Computed values

Ca4P2O (100) surface [#122] by r²SCAN+rVV10 -> surface energy 0.62 J/m²
PaDyO4 (111) surface [#141] by r2SCAN meta-GGA -> surface energy 1.15 J/m²
Sn4HfMg3I18 (0001) surface [#143] by r2SCAN meta-GGA -> surface energy 0.02 J/m²
Ba4SiTe2 (312) surface [#122] by r2SCAN meta-GGA -> surface energy 0.48 J/m²
TlBa2NbO6 [R-3], (20-25) surface by r2SCAN meta-GGA -> surface energy 1.05 J/m²
LuFrO2 (10-17) surface [#166] by r²SCAN+rVV10 -> surface energy 0.43 J/m²
PbPd5 (21-31) surface [#191] by r2SCAN meta-GGA (remark: perhaps lowered by a distortion) -> surface energy 0.90 J/m²
ZrOs [Pm-3m], (100) surface by r2SCAN meta-GGA -> surface energy 2.69 J/m²